DFT results

Formula	Symmetry	System	Theory	Remark	Highest-frequency Γ mode without LO–TO splitting [cm-1]
Ba2CdO3	I4/mmm	-	DFT (PBEsol)	without LO-TO splitting	491
Li2CdSiS2Te2	C2	-	DFT (PBEsol)	without LO-TO splitting	508
LaCoGaSi	Cmcm	-	MACE-MPA-0 (machine-learned potential)	without LO-TO splitting	286
Au7Cu	Cmmm	-	PET-MAD-S 1.6 (machine-learned potential)	doubtful: it relaxed to a cell whose proportions differ from the given one's by over 8%; without LO-TO splitting	149
Sc2FeAl4Ge2	I4/mmm	-	MACE-MPA-0 (machine-learned potential)	without LO-TO splitting	364
ordered Cd0.5Zn0.5S0.75Te0.25	R3m	-	Stillinger-Weber (force field)	without LO-TO splitting	439
ordered K0.25Rb0.75I	Cmmm	-	r2SCAN meta-GGA	without LO-TO splitting	104
YRh2B2C	I4/mmm	under 5 GPa	HSE06 hybrid DFT	without LO-TO splitting	1323